Calculated properties

When tetragonal YInGa2N4 (space group I-4) is calculated with HSE, the calculated minimum direct band gap is 2.618 eV.